With DFT-r2SCAN, we obtain for MgPd$_{5}$P (#123) a rms displacement along one axis at 0 K (Mg) of 0.056 Å, a rms displacement along one axis at 0 K (Pd) of 0.036 Å and a rms displacement along one axis at 0 K (P) of 0.046 Å. Calculations on Mg$_{2}$SiSe$_{4}$ (#121) with r2SCAN+rVV10 yield a rms displacement along one axis at 0 K (Mg) of 0.062 Å, a rms displacement along one axis at 0 K (Si) of 0.050 Å and a rms displacement along one axis at 0 K (Se) of 0.048 Å. Calculations on Mg7NiSi4O16 (P-1) with r2SCAN+U yield a rms displacement along one axis at 0 K (Mg) of 0.050 Å, a rms displacement along one axis at 0 K (Ni) of 0.039 Å, a rms displacement along one axis at 0 K (Si) of 0.040 Å and a rms displacement along one axis at 0 K (O) of 0.052 Å. With r2SCAN+U, we obtain for BaMnSnF$_{6}$ (#143) a rms displacement along one axis at 0 K (Ba) of 0.040 Å, a rms displacement along one axis at 0 K (Mn) of 0.048 Å, a rms displacement along one axis at 0 K (Sn) of 0.042 Å and a rms displacement along one axis at 0 K (F) of 0.071 Å. With DFT-r2SCAN, we obtain for CoAuS2 (R-3m) a rms displacement along one axis at 0 K (Co) of 0.036 Å, a rms displacement along one axis at 0 K (Au) of 0.039 Å and a rms displacement along one axis at 0 K (S) of 0.043 Å. With r2SCAN+U+rVV10, we obtain for Cs$_{2}$KCoCl$_{6}$ (#71) a rms displacement along one axis at 0 K (Cs) of 0.055 Å, a rms displacement along one axis at 0 K (K) of 0.058 Å, a rms displacement along one axis at 0 K (Co) of 0.047 Å and a rms displacement along one axis at 0 K (Cl) of 0.072 Å. With DFT-r2SCAN, we obtain for NiInCr4S8 (F-43m) a rms displacement along one axis at 0 K (Ni) of 0.047 Å, a rms displacement along one axis at 0 K (In) of 0.037 Å, a rms displacement along one axis at 0 K (Cr) of 0.042 Å and a rms displacement along one axis at 0 K (S) of 0.047 Å. With r2SCAN+U, we obtain for MgMnInO$_{4}$ (#91) a rms displacement along one axis at 0 K (Mg) of 0.050 Å, a rms displacement along one axis at 0 K (Mn) of 0.038 Å, a rms displacement along one axis at 0 K (In) of 0.033 Å and a rms displacement along one axis at 0 K (O) of 0.054 Å. Calculations on Ag$_{3}$TaSe$_{3}$S (#160) with r2SCAN+rVV10 yield a rms displacement along one axis at 0 K (Ag) of 0.054 Å, a rms displacement along one axis at 0 K (Ta) of 0.034 Å, a rms displacement along one axis at 0 K (Se) of 0.047 Å and a rms displacement along one axis at 0 K (S) of 0.054 Å. Calculations on olivine lithium manganese arsenate with r2SCAN+U yield a rms displacement along one axis at 0 K (Li) of 0.099 Å, a rms displacement along one axis at 0 K (Mn) of 0.044 Å, a rms displacement along one axis at 0 K (As) of 0.036 Å and a rms displacement along one axis at 0 K (O) of 0.060 Å. Calculations on KCuHfSe$_{2}$S (#63) with DFT-r2SCAN yield a rms displacement along one axis at 0 K (K) of 0.065 Å, a rms displacement along one axis at 0 K (Cu) of 0.052 Å, a rms displacement along one axis at 0 K (Hf) of 0.035 Å, a rms displacement along one axis at 0 K (Se) of 0.042 Å and a rms displacement along one axis at 0 K (S) of 0.050 Å. With r2SCAN+U, we obtain for PbFe3(PO4)(SO4)(OH)6 (R3m) a rms displacement along one axis at 0 K (Pb) of 0.045 Å, a rms displacement along one axis at 0 K (Fe) of 0.041 Å, a rms displacement along one axis at 0 K (H) of 0.128 Å, a rms displacement along one axis at 0 K (P) of 0.042 Å, a rms displacement along one axis at 0 K (S) of 0.041 Å and a rms displacement along one axis at 0 K (O) of 0.060 Å. With DFT-r2SCAN, we obtain for Sr$_{2}$LaSbO$_{6}$ (#14) a rms displacement along one axis at 0 K (Sr) of 0.042 Å, a rms displacement along one axis at 0 K (La) of 0.032 Å, a rms displacement along one axis at 0 K (Sb) of 0.029 Å and a rms displacement along one axis at 0 K (O) of 0.061 Å. Calculations on cubic perovskite CsHgF3 (Pm-3m) with DFT-r2SCAN yield a rms displacement along one axis at 0 K (Cs) of 0.048 Å, a rms displacement along one axis at 0 K (Hg) of 0.034 Å and a rms displacement along one axis at 0 K (F) of 0.086 Å. Calculations on Zn$_{2}$Al$_{3}$CrO$_{8}$ (#166) with r2SCAN+U yield a rms displacement along one axis at 0 K (Zn) of 0.038 Å, a rms displacement along one axis at 0 K (Al) of 0.042 Å, a rms displacement along one axis at 0 K (Cr) of 0.034 Å and a rms displacement along one axis at 0 K (O) of 0.048 Å. Calculations on CaLaNS (#160) with DFT-r2SCAN yield a rms displacement along one axis at 0 K (Ca) of 0.052 Å, a rms displacement along one axis at 0 K (La) of 0.034 Å, a rms displacement along one axis at 0 K (N) of 0.065 Å and a rms displacement along one axis at 0 K (S) of 0.051 Å. With DFT-r2SCAN, we obtain for ilmenite cadmium titanium oxide a rms displacement along one axis at 0 K (Cd) of 0.037 Å, a rms displacement along one axis at 0 K (Ti) of 0.039 Å and a rms displacement along one axis at 0 K (O) of 0.056 Å. With DFT-r2SCAN, we obtain for MgHgS2 (Cm) a rms displacement along one axis at 0 K (Mg) of 0.062 Å, a rms displacement along one axis at 0 K (Hg) of 0.047 Å and a rms displacement along one axis at 0 K (S) of 0.055 Å. With DFT-r2SCAN, we obtain for PtIn$_{6}$Ga$_{2}$O$_{8}$ (#225) a rms displacement along one axis at 0 K (Pt) of 0.026 Å, a rms displacement along one axis at 0 K (In) of 0.035 Å, a rms displacement along one axis at 0 K (Ga) of 0.037 Å and a rms displacement along one axis at 0 K (O) of 0.055 Å. Calculations on pyrochlore yttrium zirconate with DFT-r2SCAN yield a rms displacement along one axis at 0 K (Y) of 0.042 Å, a rms displacement along one axis at 0 K (Zr) of 0.033 Å and a rms displacement along one axis at 0 K (O) of 0.059 Å. With DFT-r2SCAN, we obtain for La$_{3}$O$_{3}$S (#148) a rms displacement along one axis at 0 K (La) of 0.033 Å, a rms displacement along one axis at 0 K (O) of 0.060 Å and a rms displacement along one axis at 0 K (S) of 0.052 Å. With r2SCAN+rVV10, we obtain for BaB$_{2}$Se$_{4}$ (#9) a rms displacement along one axis at 0 K (Ba) of 0.046 Å, a rms displacement along one axis at 0 K (B) of 0.060 Å and a rms displacement along one axis at 0 K (Se) of 0.046 Å. Calculations on Pr2Tl (Pmmn) with DFT-r2SCAN yield a rms displacement along one axis at 0 K (Pr) of 0.043 Å and a rms displacement along one axis at 0 K (Tl) of 0.038 Å. With DFT-r2SCAN, we obtain for BaAu2F8 (I422) a rms displacement along one axis at 0 K (Ba) of 0.042 Å, a rms displacement along one axis at 0 K (Au) of 0.039 Å and a rms displacement along one axis at 0 K (F) of 0.075 Å. With DFT-r2SCAN, we obtain for CaMoN$_{3}$ (#12) a rms displacement along one axis at 0 K (Ca) of 0.049 Å, a rms displacement along one axis at 0 K (Mo) of 0.033 Å and a rms displacement along one axis at 0 K (N) of 0.057 Å. Calculations on SrAl$_{2}$SiO$_{3}$N$_{2}$ (#19) with DFT-r2SCAN yield a rms displacement along one axis at 0 K (Sr) of 0.043 Å, a rms displacement along one axis at 0 K (Al) of 0.042 Å, a rms displacement along one axis at 0 K (Si) of 0.039 Å, a rms displacement along one axis at 0 K (O) of 0.058 Å and a rms displacement along one axis at 0 K (N) of 0.053 Å. Calculations on Ba$_{4}$In$_{2}$Se$_{2}$S$_{5}$ (#127) with r2SCAN+rVV10 yield a rms displacement along one axis at 0 K (Ba) of 0.041 Å, a rms displacement along one axis at 0 K (In) of 0.040 Å, a rms displacement along one axis at 0 K (Se) of 0.048 Å and a rms displacement along one axis at 0 K (S) of 0.056 Å. Calculations on NbNiGa (#216) with DFT-r2SCAN yield a rms displacement along one axis at 0 K (Nb) of 0.032 Å, a rms displacement along one axis at 0 K (Ni) of 0.037 Å and a rms displacement along one axis at 0 K (Ga) of 0.038 Å. Calculations on Ta$_{6}$Ni$_{16}$Si$_{7}$ (#225) with DFT-r2SCAN yield a rms displacement along one axis at 0 K (Ta) of 0.029 Å, a rms displacement along one axis at 0 K (Ni) of 0.038 Å and a rms displacement along one axis at 0 K (Si) of 0.044 Å. With DFT-r2SCAN, we obtain for GdBiO$_{4}$ (#14) a rms displacement along one axis at 0 K (Gd) of 0.032 Å, a rms displacement along one axis at 0 K (Bi) of 0.026 Å and a rms displacement along one axis at 0 K (O) of 0.058 Å. Calculations on titanium diphosphide (#62) with DFT-r2SCAN yield a rms displacement along one axis at 0 K (Ti) of 0.038 Å and a rms displacement along one axis at 0 K (P) of 0.046 Å. With DFT-r2SCAN, we obtain for Ca2NbO3N (Cmc21) a rms displacement along one axis at 0 K (Ca) of 0.047 Å, a rms displacement along one axis at 0 K (Nb) of 0.032 Å, a rms displacement along one axis at 0 K (O) of 0.057 Å and a rms displacement along one axis at 0 K (N) of 0.057 Å.